| Compound | System | Method | Remark | Result | experiment |
|---|---|---|---|---|---|
| R-3m LiPb(11-20) on F-43m ErNiSb(110) | - | r2SCAN+rVV10 with HSE06 band edges | this method failed a lab check: a barrier's change between two metals on one substrate; 4f levels left out | Schottky barrier to the conduction band 0.23 eV; Schottky barrier to the valence band 0.17 eV | - |
| Fd-3m ZrW2(100) on Fd-3m Si(100) | - | r2SCAN+rVV10 with HSE06 band edges | this method failed a lab check: a barrier's change between two metals on one substrate | Schottky barrier to the conduction band 0.31 eV; Schottky barrier to the valence band 0.81 eV | - |
| monolayer ZrSe2 contacted by WSi2 (110) | - | r2SCAN+rVV10 with HSE06 band edges | this method failed a lab check: a barrier's change between two contacts, against spectra | Schottky barrier to the conduction band 0.307 eV; Schottky barrier to the valence band 0.735 eV | - |
| α-Ga (001) on ε-GaSe (0001) | - | r2SCAN+rVV10 with HSE06 band edges | this method failed a lab check: a barrier's change between two metals on one substrate | Schottky barrier to the conduction band 0.51 eV; Schottky barrier to the valence band 1.27 eV | - |
| ZrSi on Si(111), with segregated Ge | - | r2SCAN with HSE06 band edges | this method failed its lab check | Schottky barrier to the conduction band 0.25 eV; Schottky barrier to the valence band 0.87 eV | - |
| B2 NdZn (110) on cuprite Cu2O (110) | - | r2SCAN+rVV10 with HSE06 band edges | this method failed a lab check: a barrier's change between two metals on one substrate; 4f levels left out | Schottky barrier to the conduction band 0.77 eV; Schottky barrier to the valence band 1.18 eV | - |
| AuSn contact on Ga2AsP (110) | - | r2SCAN with HSE06 band edges | this method failed its lab check | Schottky barrier to the conduction band 1.23 eV; Schottky barrier to the valence band 0.57 eV | - |
| Mo3Ga contact on ZnO (10-10) | - | r2SCAN with HSE06 band edges | this method failed its lab check | Schottky barrier to the conduction band -0.02 eV; Schottky barrier to the valence band 2.52 eV | - |
| MoB contact on Si (111) | - | r2SCAN with HSE06 band edges | this method failed its lab check | Schottky barrier to the conduction band 0.63 eV; Schottky barrier to the valence band 0.49 eV | - |
| As-doped PtSi(110)/Si(111) interface (As on Si site) | 1.3×10¹⁴ per cm² | HSE06 hybrid DFT | a nearly equal site gives another shift; an idealized interface; the same calculation in r2SCAN failed its lab check | electron SBH 0.11 eV; Schottky barrier height to p-type material, φBp 1.04 eV | - |
| Au contact on GaP (100) | - | r2SCAN with HSE06 band edges | this method failed a lab check: a barrier's change between two contacts on one III–V crystal; this method failed a lab check: a barrier's change between two nitrides or other such compounds on Si or Ge | Schottky barrier to the conduction band 1.35 eV; Schottky barrier to the valence band 0.88 eV | Au on GaP: Schottky barrier for electrons = 1.3 eV (n-type, contact without grown oxide), Schottky barrier for holes = 0.75 eV (p-type) |
| Nb contact on O-terminated diamond (100) | - | r2SCAN with HSE06 band edges | this method failed its lab check | Schottky barrier to the conduction band 3.47 eV; Schottky barrier to the valence band 1.82 eV | - |
| TaMoN on Si(001) | - | r2SCAN with HSE06 band edges | this method failed its lab check | Schottky barrier to the conduction band 0.50 eV; Schottky barrier to the valence band 0.62 eV | - |
| SiGe channel with an a-Lu2Zr2O7 dielectric | - | r2SCAN with hybrid band edges | a learned potential made the glass; this method failed its lab check | CBO (Lu2Zr2O7 relative to SiGe) 2.185 eV; VBO (barrier for holes) 2.782 eV | - |
| Pd(111) on PbF2(111) (fluorite structure) | - | r2SCAN+rVV10 with HSE06 band edges | - | Schottky barrier to the conduction band 2.94 eV | - |
| VP4 contact on F-terminated diamond (100) | - | r2SCAN with HSE06 band edges | this method failed its lab check | Schottky barrier to the conduction band 2.03 eV; Schottky barrier to the valence band 3.27 eV | - |
| ZrCr2 contact on α-Ga2O3 (0001) | - | r2SCAN with HSE06 band edges | this method failed its lab check | Schottky barrier to the conduction band 0.21 eV; Schottky barrier to the valence band 4.41 eV | - |
| HfSi2 contact on diamond (100) | - | r2SCAN with HSE06 band edges | this method failed its lab check | Schottky barrier to the conduction band 3.37 eV; Schottky barrier to the valence band 1.93 eV | - |
| TiAl (101)/baddeleyite-type HfO2 (−111) stack | - | r2SCAN+rVV10 with HSE06 band edges | - | Schottky barrier to the conduction band 1.58 eV | - |
| 4H-SiC channel with an a-Ge0.6Ga0.4O1.8 dielectric | - | r2SCAN with hybrid band edges | a learned potential made the glass; this method failed a lab check: barrier for electrons | CBO (Ge0.6Ga0.4O1.8 relative to 4H-SiC) -0.292 eV | - |
| ScRh3 contact on ZnSe (110) | - | r2SCAN with HSE06 band edges | this method failed its lab check | Schottky barrier to the conduction band 0.69 eV; Schottky barrier to the valence band 1.60 eV | - |
| P6/mmm NbAu2(11-20) on F-43m GaN(110) | - | r2SCAN+rVV10 with HSE06 band edges | this method failed a lab check: a barrier's change between two metals on one substrate | Schottky barrier to the conduction band 1.15 eV; Schottky barrier to the valence band 1.85 eV | - |
| YRh5 on ZnO(10-10) | - | r2SCAN with HSE06 band edges | this method failed its lab check | Schottky barrier to the conduction band -0.15 eV; Schottky barrier to the valence band 2.65 eV | - |
| MgCu2-type YNi2 (100) on tetragonal Zr3GeO8 (001) | - | r2SCAN+rVV10 with HSE06 band edges | this method failed a lab check: a barrier's change between two metals on one substrate | Schottky barrier to the conduction band 1.82 eV; Schottky barrier to the valence band 3.90 eV | - |